Computed values

SiC (F-43m), C-site N at a perfect (undissociated) screw dislocation, Burgers vector 1/2⟨110⟩, line along ⟨110⟩, core structure: glide set, reconstructed with a double period, one defect per 12.3 Å of line / r²SCAN / nearest-neighbor distance of N at the dislocation core, charge state +1 1.82 angstrom / Löwdin Q(N), core site, charge state +1 -0.86 e / lowest-energy site to core center distance (q = +1) 3.1 angstrom / Voronoi excess volume, before segregation, of its most favourable core site at charge +1 -4.9 %
V_O in amorphous In-Al-O (In:Al = 2:1 at. ratio) / r²SCAN (remark: a learned potential made the glass; not checked against measurements; the RPA puts such levels lower in energy; leaves out sites that trap nothing; some of its traps are shallow in r2SCAN, and may ionise in a larger cell) / σ of ε(+2/0) over sites 0.44 eV / standard deviation of the (+2/0) charge transition level over sites, after any downhill hop in each charge state 0.23 eV / σ[ε(+2/0)] over sites, both charges kept on one site 0.26 eV
a-InGaZnO4 slab with a surface OH concentration of 6.9 per nm², reaction O-H* + Sn(OMe)4 → O-Sn(OMe)3* + MeOH (first ligand exchange), 1.16 nm² surface cell / r2SCAN+rVV10 (remark: this method missed its lab check on barriers; one patch of a glass that a learned potential made) / transition-state energy above the adsorbed reactants 0.50 eV / transition-state energy relative to the separated reactants -2.64 eV / reverse barrier from the adsorbed products 0.28 eV / overall ΔE‡ including the desorption step (greatest rise from any state to any that follows it) 1.20 eV
clean Cu(111), one impact of a neutral 50 eV Ar atom, projectile launched 55° from the normal, aimed to miss one top-layer copper atom by 1.03 Å and another by 1.82 Å, 0 K substrate, taken when the projectile feels the strongest force / RPBE on r2SCAN geometries (remark: not checked against measurements; one trajectory, not a mean) / E_pot − E_pot(slab at rest, projectile at ∞) 14.60 eV
Ni (Fm-3m), type A step (close-packed edge, {100}-type riser) between (111) terraces, no reconstruction, monolayer-high, from the (335) vicinal surface with 7.8 Å wide terraces / PBEsol (remark: such dipoles came out smaller than the few measured ones) / step dipole moment per repeat unit (positive when it reduces the work function) 0.129 D
bare Co(0001), Al atom (in C2H6Al; bonded to 2 C, and to 3 Co of the surface) of the adsorbed product of the step AlMe3 → AlMe2* + Me*, coverage 1.19 per nm² / r2SCAN ΔSCF on r2SCAN+rVV10 geometries (remark: its lab check passed, but had no case like this; its calibration, in a metal, may not carry over; the product may have lower forms) / Al 2p3/2 core-level binding energy relative to EF (calibrated against one experimental peak) 72.18 eV
Si at the C site near the SiO2/polar 4H-SiC interfaces, model no. 3, 0.7 Å from the SiO2/4H-SiC(0001) interface (Si face, interface 1), on the SiC side, site bonded to 4 Si / TASK (remark: one site in one model; the same calculation in HSE06 missed its lab check) / effective correlation energy U (negative for negative-U behavior), charge state +1 0.52 eV
precursor complex of the gas-phase proton-transfer ligand exchange Pt(acac)2 + (CH3)2NNH2 → Pt(CH3N(CH3)NH)(acac) + Hacac, singlet; Hacac: acetylacetone (enol), acac: acetylacetonate / r2SCAN-D4//ωB97X-D3(BJ) (remark: not checked against measurements) / 298 K enthalpy referenced to the isolated reactants -28.6 kJ mol⁻¹
AlN, Ir incorporated on the Al sublattice (IrAl), charge 0, spin 1, about C3v symmetry, nucleus: N with 3 Al at 1.90 Å and 1 Ir at 2.06 Å, 2.06 Å from the atom with the most spin / r2SCAN on HSE06 geometries / e²Qq/h (¹⁴N) 3.20 MHz / net unpaired spin inside the atomic Voronoi polyhedron 0.035 electrons
amorphous In-Ga-Zn-O (In:Ga:Zn = 5:1:6), Zn atom (bonded to 4 O; 2.45 Å from the defect) at interstitial H (charge -1; as a hydroxyl; nearest metals Zn at 2.4 Å, In at 2.4 Å, Zn at 2.4 Å, In at 2.5 Å and Zn at 2.9 Å) / HSE06 on r2SCAN geometries (remark: such values missed their lab check; a learned potential made the glass; the structure isn't a minimum in HSE06; it may ionize in a larger cell; metals trap two of the electrons, and in HSE06 such forms are almost never as stable as charge +1) / ⁶⁷Zn quadrupole coupling constant (C_Q) 27.8 MHz
reaction Ir(MeCp)(cod)* → Ir(cyclo[C(CH2)CHCHCHCH])(cod)* + H* on Ir(111) precovered with 5.6 NH per nm², 1.61 nm² cell, cod: 1,5-cyclooctadiene / harmonic transition-state theory on r2SCAN+rVV10//rev-vdW-DF2 (remark: the same calculation in rev-vdW-DF2 missed its lab check on clean surfaces' barriers; the layer has a lower arrangement that the search missed; the barrier may be too high, as the path starts above the reactants' lowest state; the search may have missed a lower arrangement of the layer; may be too fast, as any rise to the separated fragments isn't counted) / base-10 logarithm of the forward reaction rate constant in s⁻¹ at 200 °C 2.3 / base-10 logarithm of the forward reaction rate constant in s⁻¹ at 300 °C 4.1 / base-10 logarithm of the forward reaction rate constant in s⁻¹ at 400 °C 5.4
amorphous In-Ga-Zn-O (In:Ga:Zn = 2:1:2), O atom (neighbours Ga at 1.89 Å (which has 4 O), In at 2.09 Å (6 O), In at 2.25 Å (6 O); 2.84 Å from the defect) at an O vacancy holding one H (charge -1; as H on metal; the missing O was bonded to 3 In and 1 Zn; nearest metals In at 1.8 Å, In at 2.2 Å, Zn at 2.2 Å, In at 2.3 Å and Zn at 3.7 Å) / r²SCAN (remark: not checked against measurements; a learned potential made the glass; it may ionize in a larger cell; metals trap two of the electrons, and in HSE06 such forms are almost never as stable as charge +1; without the cell's charged background, about 0.2 eV higher per unit of positive charge; with the core hole its sign may differ) / initial-state oxygen 1s core-electron binding energy minus its mean value in the film without defects -0.39 eV / initial-state ΔBE(O 1s) vs. the same atom without the defect -0.67 eV
the third transition state in the aqueous cleavage of the Si-N bond of Si(CH2SiH3)(OH)2-NHSiH3 (a cluster model of SiCN) by HO2⁻ (keeping its O-O bond), 3 further explicit waters, etchant at 1 mol/L, associative path; at this point: Si-N breaks and H transfer / ωB97M-V/SMD//B3LYP-D4 / WBI(Si–N_leaving) 0.32 / q_IAO(central Si) 1.73 e / IAO partial charge of the leaving nitrogen atom -0.94 e
amorphous Ga2O3, Ga atom (bonded to 6 O; 3.13 Å from the defect) at an O vacancy (charge +2; the missing O was bonded to 3 Ga; nearest metals Ga at 2.1 Å, Ga at 2.1 Å, Ga at 2.2 Å, Ga at 3.1 Å and Ga at 3.1 Å) / r²SCAN (remark: not checked against measurements; a learned potential made the glass; without the cell's charged background, about 0.2 eV higher per unit of positive charge; with the core hole its sign may differ) / initial-state gallium 1s core-electron binding energy minus its mean value in the film without defects -0.05 eV / initial-state ΔBE(Ga 1s) vs. the same atom without the defect 0.27 eV
BP (F-43m) with Se on 3.12% of the P sites (1.3×10²¹ cm⁻³), periodic array of neutral dopants, at the undoped r2SCAN lattice / r²SCAN (remark: not checked against measurements) / spin-orbit-induced change in the band-filling energy EF − Ec of the undoped host at equivalent rigid-band electron doping 0.000 eV
gas-phase oxidative addition of H2O to Ru(CH2CHCH2)2 to form RuH(CH2CHCH2)2(OH) / r2SCAN-D4//ωB97X-D3(BJ) (remark: the same calculation in ωB97M-V missed its lab check on activation energies) / activation enthalpy at 298 K relative to the separated reactants on the singlet surface 7.0 kJ mol⁻¹
the aqueous cleavage of the Si-N bond of Si(OPO(OH)2)(OH)2-NHSiH3 (a cluster model of nitride in phosphoric acid) by H2F3⁻, 3 further explicit waters, etchant at 1 mol/L, associative path / ωB97M-V/SMD//B3LYP-D4 (remark: this method missed its lab check) / Gibbs free energy of the reactant complex relative to the separated reactants at 25 °C -11.6 kJ mol⁻¹ / Gibbs free energy of the first transition state (Si-F bond formation and H transfer) relative to the separated reactants at 25 °C 5.8 kJ mol⁻¹ / free energy ΔG of the reaction intermediate referenced to infinitely separated reactants (adduct, 25 °C) -50.8 kJ mol⁻¹ / Gibbs free energy change ΔG on going from the separated reactants to the second TS (Si–N scission) at 25 °C -43.7 kJ mol⁻¹ / relative Gibbs energy of the post-reaction complex (25 °C, separated reactants as zero) -86.6 kJ mol⁻¹
amorphous In-Zn oxide (In:Zn = 1:3), Zn atom (bonded to 4 O; 3.75 Å from the defect) at interstitial H (charge -1; as H on metal; nearest metals Zn at 1.6 Å, Zn at 1.7 Å, Zn at 2.8 Å, Zn at 3.1 Å and Zn at 3.2 Å) / r²SCAN (remark: not checked against measurements; a learned potential made the glass; usually not the lowest form at this charge; includes a lasting rearrangement of the glass; without the cell's charged background, about 0.2 eV higher per unit of positive charge; with the core hole its sign may differ) / initial-state zinc 1s core-electron binding energy minus its mean value in the film without defects 0.11 eV / initial-state ΔBE(Zn 1s) vs. the same atom without the defect 0.42 eV
N(CH3)2 transfer from Al(N(CH3)2)3Cl* to the Al-terminated NiAl(100) surface to give Al(N(CH3)2)2Cl* and N(CH3)2* / RPBE//rev-vdW-DF2 (remark: this method puts whole depositions too far uphill) / reaction energy at infinite separation of the adsorbed species -0.97 eV
the reaction Rh(acac)(CO)2* → Rh(CH3C(O)CHC(CH2)O)(CO)2* + H* on Rh(211) precovered with 7.9 O per nm², 1.78 nm² cell, acac: acetylacetonate / rev-vdW-DF2 (remark: this method missed its lab check on clean surfaces' barriers; the surface itself rearranges; the layer rearranges into a higher form than its reference, and a lower one may exist) / activation energy (Ea) relative to the adsorbed reactant state 0.97 eV
6.25 cat% Al-doped polar orthorhombic ZrO2 (Pca21) with charge-compensating vacancies on 1.56% of the oxygen sites and dopants sequentially filling neighboring cation layers perpendicular to the c axis, uniform P → −P switching, O through the cation planes via Pbcm, unstressed Zr30Al2O63 cell / r²SCAN (remark: the same calculation in r2SCAN+rVV10 missed its lab check; real films switch at far lower fields) / intrinsic coercive field from the maximum slope of the switching path, forward 11.1 MV/cm / backward-switching intrinsic Ec, from the steepest gradient of the energy–polarization path 11.1 MV/cm
gaseous MgCl(SH), name: chloro(sulfanyl)magnesium / binary-encounter-Bethe (BEB) theory on G0W0 levels//ωB97X-D3(BJ) (remark: not checked against measurements) / ionization rate constant Kiz for Maxwellian electrons at Te = 2 eV 3.7e-16 m³/s / ionization rate constant Kiz for Maxwellian electrons at Te = 3 eV 3e-15 m³/s / ionization rate constant Kiz for Maxwellian electrons at Te = 5 eV 1.9e-14 m³/s / ionization rate constant Kiz for Maxwellian electrons at Te = 10 eV 8.8e-14 m³/s
N2O* dissociation to N2* + O* on N(CH3)2/Mo(110) with 4.5 N(CH3)2 species/nm², 1.12 nm² surface supercell / harmonic transition-state theory on optB88-vdW//rev-vdW-DF2 (remark: the same calculation in rev-vdW-DF2 missed its lab check on clean surfaces' barriers; an adsorbed state may be short-lived; it may split as it lands; the barrier may be far too high, as the path may not begin at the reactant's lowest pose; the barrier may be far too high, as the top wasn't joined to the reactant; no saddle, as the path falls straight to the products) / base-10 logarithm of the forward reaction rate constant in s⁻¹ at 200 °C 9.7 / base-10 logarithm of the forward reaction rate constant in s⁻¹ at 300 °C 10.2 / base-10 logarithm of the forward reaction rate constant in s⁻¹ at 400 °C 10.6
MgO (Fm-3m), Sc on Mg's site next to interstitial H, charge 0, C3v symmetry, local vibrational mode: the 2nd highest of 2, 2-fold degenerate / r²SCAN / kinetic energy distribution (KED) fraction for the H atom in the defect 0.96
dissociative electron attachment to gas-phase PH2(NiPr2) yielding PH(NiPr2)⁻ + H / ωB97M-V//ωB97X-D3(BJ) (remark: not checked against measurements) / reaction threshold energy from thermochemistry at 0 K 2.39 eV
gas-phase dissociation VHEt3⁻ → VEt3 + H⁻ / ωB97M-V//ωB97X-D3(BJ) (remark: not checked against measurements) / dissociation energy D_0 3.08 eV
hydroxyl-terminated α-Al2O3(0001) (15.3 μ-OH/nm²), band of the symmetric C-H stretch of CH3 bonded to Al (5 modes per cell) at the reacting site after the step O-SiMe3* + Al2Me6 → O-Al2Me5* + SiMe4 (earlier: SiMe3(NMe2) binds at O-H and loses NMe2 as HNMe2), 1.4 nm² supercell / r2SCAN+rVV10 (remark: such values missed their lab check in r2SCAN+rVV10; the product may have lower forms) / ω_harm (intensity-weighted mean) 2971 1/cm / anharmonic wavenumber estimated from a Morse potential 2842 1/cm / vibrational wavenumber in the harmonic approximation with hydrogen exchanged for deuterium 2134 1/cm
isolated GeO2(100) slab of 6 cation planes built from the α-PbO2-like Pbcn phase, top and bottom surfaces each with 3 H2O added per 25 Å², Miller indices of the 4.3 × 5.3 × 4.8 Å cell / one-shot HSE06 on r2SCAN+rVV10 orbitals and geometries (remark: this method missed its lab check; some molecules are loosely bound and turn easily; sensitive to the arrangement of H; the k-mesh can miss a band edge) / ionisation potential from the bulk valence band maximum at the higher-vacuum-level face 8.20 eV / depth of the bulk valence band maximum below the lower of the two surface vacuum levels 8.11 eV
bond-breaking step that turns adsorbed AlCl3F into adsorbed AlCl2F plus chlorine adatom on Al/Ru-terminated RuAl(110) / RPBE//rev-vdW-DF2 (remark: this method puts whole depositions too far uphill) / reaction energy at infinite separation of the adsorbed species -0.27 eV
interstitial O2 molecule in a-InGaZnO of composition In:Ga:Zn = 1:3:2 / HSE06 (relaxed in HSE06) (remark: a learned potential made the glass; not checked against measurements; it may sooner change its charge at most sites; a lower hop is often missed; one hop doesn't show how mobile it is; the sites that gave a value needn't be typical) / scatter (one standard deviation) among sites beside voids of the barrier for the easiest single jump of O2 to another position in charge state 0 1.19 eV
ZnO, B incorporated on the O sublattice (BO), charge state +3, B relaxed off-center, resembling an interstitial–vacancy pair / PBEsol (remark: from a small supercell, whose images affect the defect strongly; the force constants are rough) / stretching constant k(B–O) for the nearest O among atoms neighboring B or its starting site 22.3 eV/Å² / longitudinal force constant between B and each of the 2nd to 3rd nearest O atoms neighboring it or its starting site 18.8 eV/Å² / stretching constant k(B–Zn) for the nearest Zn among atoms neighboring B or its starting site 5.0 eV/Å² / longitudinal force constant between B and the 2nd nearest of the Zn atoms neighboring it or its starting site 1.9 eV/Å² / longitudinal spring constant between boron and its 3rd through 4th nearest zinc atoms among the neighbors of its relaxed and initial positions 1.8 eV/Å² / B–Zn stretching force constant for the 5th nearest Zn among the neighbors of B and of its initial site 0.6 eV/Å²
Ge(100)-(2×1), with one SH and one H on each dimer, and every SH on the same side of the row, etch step (*Ge)2(*GeH)Ge(SH) + H2O(g) → (*Ge)2(*GeH)Ge(OH) + H2S(g) (H2O replacing SH), at a site where one Ge atom starts bonded to S at 2.26, Ge at 2.45, Ge at 2.46, Ge at 2.50 Å, 1.28 nm² cell / ωB97M-V//r2SCAN+rVV10 (remark: not checked against measurements) / reactant adsorption energy before reaction (negative means binding) -0.41 eV / energy of reaction between the separated reactants and the separated products 0.51 eV / minimum ΔE_rxn over the sites sampled (separated reactants → separated products) 0.40 eV / reaction energy with products still adsorbed, relative to the separated reactants 0.24 eV / E_des(product) 0.27 eV